When 1T-CrSe$_{2}$ (ε$_{biax}$ = -1.5% in the (0001) plane) is calculated with rev-vdW-DF2, the lattice constant a is 3.435 Å, the lattice constant c is 5.724 Å, the density is 5.960 g/cm³, the mean distance to the nearest neighbour is 2.470 Å, the shortest distance from Se to its first shell of neighbours is 2.470 Å and the longest distance from Se to its first shell of neighbours is 2.470 Å. Experiment gives unstrained CrSe2 (octahedral coordination, P-3m1) a = 3.399, c = 5.915 Å.
We ran GGA-PBEsol on GaAl$_{3}$O$_{6}$ (space group R$\bar{3}$) (under uniaxial strain of +3% in the [0001] direction) and found that its lattice constant a is 4.829 Å, its lattice constant c is 14.32 Å, its density is 4.248 g/cm³, its mean distance to the nearest neighbour is 1.875 Å, its shortest distance from O to its first shell of neighbours is 1.850 Å and its longest distance from O to its first shell of neighbours is 2.031 Å.
When TaW$_{2}$MoSe$_{8}$ (space group Pmm2) (ε$_{biax}$ = +2% in the (010) plane) is calculated with PBE+D3(BJ), the lattice constant a is 3.385 Å, the lattice constant b is 12.57 Å, the lattice constant c is 5.867 Å, the density is 8.490 g/cm³, the mean distance to the nearest neighbour is 2.555 Å and the shortest distance from Mo to its first shell of neighbours is 2.551 Å.
We ran GGA-PBE on PdNiAg$_{2}$ (space group Pmmm) (ε$_{biax}$ = -0.8% in the (010) plane) and found that its lattice constant a is 2.777 Å, its lattice constant b is 3.984 Å, its lattice constant c is 5.548 Å, its density is 10.30 g/cm³, its mean distance to the nearest neighbour is 2.732 Å and its shortest distance from Ag to its first shell of neighbours is 2.690 Å.